Simulation summary

Na2AgPdCl6 (P1) by DFT (r2SCAN) → hole effective mass along a direction 8° from [1−11] 0.65 m₀, hole effective mass along a direction 10° from [1−1−1] 1.4 m₀, hole effective mass along a direction 10° from [11−1] 2.2 m₀
KAlTiO4 (potassium aluminum titanium oxide) (#159) by DFT (r2SCAN) → m_h (∥ ab) 8.2 m₀, m*_h,∥c 1.3 m₀